| formula | symmetry | case | method | electrical resistivity due to phonon scattering at 77 K in the Ziman approximation, using r2SCAN with any correction for spin-orbit interaction [μΩ·cm] |
|---|---|---|---|---|
| Hf3Sc | P63/mmc, hexagonal | - | the Boltzmann equation for a metal (r2SCAN, scaled by Ziman's formula, with PBEsol's spin-orbit correction) | 8.65 |
| Sn4SbTe7 | P-3m1, trigonal | - | the Boltzmann equation for a metal (r2SCAN, scaled by Ziman's formula, with PBEsol's spin-orbit correction) | 36.79 |
| Hf2CAs | P63/mmc, hexagonal | - | the Boltzmann equation for a metal (r2SCAN, scaled by Ziman's formula, with PBEsol's spin-orbit correction) | 4.55 |
| Hf3CaN4 | R-3m, rhombohedral | spin-orbit: if heavy | the Boltzmann equation for a metal (r2SCAN, scaled by Ziman's formula, with PBEsol's spin-orbit correction) | 4.43 |
| AlNbHf2 | P4/mmm, tetragonal | spin-orbit: if heavy | the Boltzmann equation for a metal (r2SCAN, scaled by Ziman's formula, with PBEsol's spin-orbit correction) | 8.89 |
| Ta2Ti2C3 | R-3m, rhombohedral | spin-orbit: if heavy | the Boltzmann equation for a metal (r2SCAN, scaled by Ziman's formula, with PBEsol's spin-orbit correction) | 1.46 |
| Heusler Ni2MgSb | - | - | the Boltzmann equation for a metal (r2SCAN, scaled by Ziman's formula, with PBEsol's spin-orbit correction) | 4.17 |
| Si5Te6 | R-3m, rhombohedral | - | the Boltzmann equation for a metal (r2SCAN, scaled by Ziman's formula, with PBEsol's spin-orbit correction) | 10.28 |
| TaTiN | P3m1, trigonal | - | the Boltzmann equation for a metal (r2SCAN, scaled by Ziman's formula, with PBEsol's spin-orbit correction) | 2.04 |
| CoTa2 | I4/mcm, tetragonal | - | the Boltzmann equation for a metal (r2SCAN, scaled by Ziman's formula, with PBEsol's spin-orbit correction) | 10.34 |
| Sc3IrAl3Ge2 | P-62m | spin-orbit: if heavy | the Boltzmann equation for a metal (r2SCAN, scaled by Ziman's formula, with PBEsol's spin-orbit correction) | 5.34 |
| InSnSb | P3m1 | - | the Boltzmann equation for a metal (r2SCAN, scaled by Ziman's formula, with PBEsol's spin-orbit correction) | 4.60 |
| AuMgCa | Pnma, orthorhombic | - | the Boltzmann equation for a metal (r2SCAN, scaled by Ziman's formula, with PBEsol's spin-orbit correction) | 3.65 |
| Cu3Au-type Ir3Pa | - | - | the Boltzmann equation for a metal (r2SCAN, scaled by Ziman's formula, with PBEsol's spin-orbit correction) | 1.26 |
| OsW2Ta3 | Cmmm, orthorhombic | - | the Boltzmann equation for a metal (r2SCAN, scaled by Ziman's formula, with PBEsol's spin-orbit correction) | 1.64 |
| Zr2ScTe4 | C2/m, monoclinic | - | the Boltzmann equation for a metal (r2SCAN, scaled by Ziman's formula, with PBEsol's spin-orbit correction) | 67.70 |
| AlW2Si3 | P4mm, tetragonal | - | the Boltzmann equation for a metal (r2SCAN, scaled by Ziman's formula, with PBEsol's spin-orbit correction) | 2.50 |
| SbAs | R3m | - | the Boltzmann equation for a metal (r2SCAN, scaled by Ziman's formula, with PBEsol's spin-orbit correction) | 8.61 |
| MoW3 | Fm-3m, cubic | - | the Boltzmann equation for a metal (r2SCAN, scaled by Ziman's formula, with PBEsol's spin-orbit correction) | 0.81 |
| CdPd5Sb | P4/mmm, tetragonal | - | the Boltzmann equation for a metal (r2SCAN, scaled by Ziman's formula, with PBEsol's spin-orbit correction) | 1.48 |
| Pb3Lu5 | P63/mcm, hexagonal | - | the Boltzmann equation for a metal (r2SCAN, scaled by Ziman's formula, with PBEsol's spin-orbit correction) | 21.20 |
| Pt7ScCa2As3 | I-4m2, tetragonal | - | the Boltzmann equation for a metal (r2SCAN, scaled by Ziman's formula, with PBEsol's spin-orbit correction) | 11.48 |
| TaHfN | P3m1, trigonal | - | the Boltzmann equation for a metal (r2SCAN, scaled by Ziman's formula, with PBEsol's spin-orbit correction) | 2.66 |
| Zr2PtSi2 | Immm | - | the Boltzmann equation for a metal (r2SCAN, scaled by Ziman's formula, with PBEsol's spin-orbit correction) | 3.17 |